With r²SCAN+rVV10, we obtain for monoclinic rubidium manganese zirconium selenide (Rb2MnZr2Se6) in C2/m a b-axis hole effective mass of 1.7 m_0, an a-axis hole mass mh,a of 2.3 m_0 and a hole effective mass perpendicular to the ab plane of 26 m_0.
Calculations on monoclinic KHAs2O6 in P21/c with DFT-r2SCAN yield a valence-band hole effective mass at an angle of 9° to a of 24 m_0.
With DFT-r2SCAN, we obtain for montebrasite (LiAl(PO4)(OH)) an effective mass of holes in a direction inclined at 17° to [1−11] of 2.0 m_0, an effective mass of holes in a direction inclined at 11° to [111] of 6.6 m_0 and an effective mass of holes in a direction inclined at 16° to [10−1] of 16 m_0.
With r²SCAN+rVV10, we obtain for monoclinic C8H13NO2 in P21 a b-axis hole effective mass of 6.1 m_0 and a valence-band hole effective mass at an angle of 5° to a of 10 m_0.
Calculations on monoclinic SrBiBS4 in C2/m with r²SCAN+rVV10 yield a b-axis hole effective mass of 0.40 m_0, a [10−1] hole mass of 0.75 m_0 and a hole effective mass mh* at 25° from the (001) normal of 5.0 m_0.
Calculations on monoclinic rubidium aluminum titanium oxide (RbAlTi3O8) in Cm with DFT-r2SCAN yield a hole effective mass mh* at 17° from the (001) normal of 1.4 m_0, a b-axis hole effective mass of 2.6 m_0 and a valence-band hole effective mass at an angle of 17° to a of 2.9 m_0.
Calculations on NiFe2I6Br2 in P-3 with r²SCAN+U+rVV10 yield an effective hole mass parallel to the ab plane of 0.91 m_0.
Calculations on Rb2AgMg2F7 in I4/mmm with DFT-r2SCAN yield an effective hole mass parallel to the ab plane of 2.8 m_0.
Calculations on monoclinic MgAl2TeS6 in C2/c with DFT-r2SCAN yield an effective mass of holes in a direction inclined at 11° to [101] of 0.75 m_0, a b-axis hole effective mass of 2.6 m_0 and an effective mass of holes in a direction inclined at 23° to [10−1] of 2.7 m_0.
Calculations on trigonal silver lead bismuth fluoride (AgPbBiF6) in P-31c with DFT-r2SCAN yield an effective hole mass parallel to the ab plane of 9.7 m_0 and a mh* along c of 6.8 m_0.
Calculations on triclinic MgHgP2O7 in P-1 with DFT-r2SCAN yield a hole mass 10° off the (010) normal of 1.9 m_0 and a valence-band hole effective mass at an angle of 7° to a of 3.5 m_0.
With r²SCAN+rVV10, we obtain for monoclinic C8H4Cl2N2 in C2/c a valence-band hole effective mass at an angle of 11° to a of 2.0 m_0, a hole effective mass mh* at 11° from the (001) normal of 3.4 m_0 and a b-axis hole effective mass of 4.4 m_0.
With r²SCAN+rVV10, we obtain for hexagonal tin iodide (SnI2) in P63mc an effective hole mass parallel to the ab plane of 1.4 m_0 and a mh* along c of 0.55 m_0.
With r²SCAN+rVV10, we obtain for tetragonal magnesium telluride (MgTe) in P42/mnm an effective hole mass parallel to the ab plane of 0.89 m_0 and a mh* along c of 1.7 m_0.
Calculations on Ga(NO2)(NO3)4 in C2 with r²SCAN+rVV10 yield a valence-band hole effective mass at an angle of 16° to a of 30 m_0.
With r²SCAN+rVV10, we obtain for CdCl2-type CdBr2 an effective hole mass parallel to the ab plane of 1.9 m_0 and a mh* along c of 0.86 m_0.
With r²SCAN+rVV10, we obtain for Cd(OH)Cl in P63mc an effective hole mass parallel to the ab plane of 1.8 m_0 and a mh* along c of 3.3 m_0.
Calculations on triclinic lithium lead titanium chloride (Li2PbTiCl8) in P-1 with r²SCAN+rVV10 yield a mh* along c of 0.48 m_0, a valence-band hole effective mass at an angle of 2° to a of 3.4 m_0 and a hole mass 2° off the (010) normal of 10 m_0.
Calculations on monoclinic AcP2O6Cl in C2/c with DFT-r2SCAN yield an effective mass of holes in a direction inclined at 7° to [10−1] of 7.9 m_0, a hole effective mass mh* at 26° from the (001) normal of 11 m_0 and a b-axis hole effective mass of 11 m_0.
Calculations on monoclinic bismuth zinc chromium oxide (Bi2ZnCrO6) in Cm with r²SCAN+U yield a valence-band hole effective mass at an angle of 13° to a of 3.8 m_0, a b-axis hole effective mass of 6.1 m_0 and a hole effective mass mh* at 13° from the (001) normal of 19 m_0.
Calculations on K2PtO2 in Cmc21 with DFT-r2SCAN yield an a-axis hole mass mh,a of 0.91 m_0 and a mh* along c of 7.8 m_0.
Calculations on tetragonal BaPbO3 in I4/mcm with DFT-r2SCAN yield an effective hole mass parallel to the ab plane of 1.3 m_0 and a mh* along c of 0.45 m_0.
Calculations on hexagonal Sr2NI in P63/mmc with r²SCAN+rVV10 yield an effective hole mass parallel to the ab plane of 7.8 m_0 and a mh* along c of 31 m_0.
Calculations on triclinic zinc iron molybdenum oxide (Zn3Fe4Mo6O24) in P-1 with r²SCAN+U yield an effective mass of holes in a direction inclined at 17° to [111] of 2.3 m_0, an effective mass of holes in a direction inclined at 20° to [1−11] of 8.9 m_0 and an effective mass of holes in a direction inclined at 18° to [11−1] of 17 m_0.